## AlAs2In3Sb2 (Amm2), Pb replacing In (site 2 of 2), 1 in every 12 substituted
PET-OMat-S (machine-learned potential) results
ΔE_sub: 0.8 eV

## titanium arsenide Ti2As (I4/mmm)
DFT-LDA results
density of electronic states g(E) within roughly 0.2 eV on either side of the Fermi level: 0.737 states/eV per atom

## Al5Ga3N7P (P3m1), Sn replacing Al (site 1 of 5), 1 in every 15 substituted
DFT (PBEsol) results
ΔE_sub: 4.6 eV

## scandium hafnium nitride Sc2HfN3 (P-3m1), neutral Sc-site vacancy, calculated in a cell of 24 atoms
DFT (r2SCAN) results
density of electronic states g(E) within roughly 0.4 eV on either side of the Fermi level: 0.102 states/eV per atom